Simulation summary

beta-silicon nitride, vacancy on the nitrogen sublattice, charge 0, spin 1/2, on the N site with 3 Si at a mean 1.73 Å, about Cs symmetry, nucleus: N with 3 Si at 1.73 to 1.76 Å, 4.25 Å from the atom with the most spin, mean of 2 alike / hybrid DFT (HSE06) / isotropic ¹⁴N hyperfine coupling a: 7.20 MHz / axial ¹⁴N hyperfine coupling b (A∥ = a + 2b): 1.01 MHz / quadrupole coupling eQVzz/h of ¹⁴N: -2.41 MHz / field-gradient asymmetry η: 0.17 / net spin on the atom (in its Voronoi cell): 0.021 electrons / net s spin on the atom (in its PAW sphere): 0.002 electrons
gallium nitride, vacancy on the gallium sublattice, charge 0, spin 3/2, about C3v symmetry, nucleus: N with 4 Ga at 1.94 to 1.96 Å, 3.03 Å from the atom with the most spin, mean of 9 alike / DD-PBE0 on HSE06 geometries / isotropic ¹⁴N hyperfine coupling a: 0.81 MHz / axial ¹⁴N hyperfine coupling b (A∥ = a + 2b): 0.65 MHz / quadrupole coupling eQVzz/h of ¹⁴N: 0.09 MHz / net spin on the atom (in its Voronoi cell): 0.033 electrons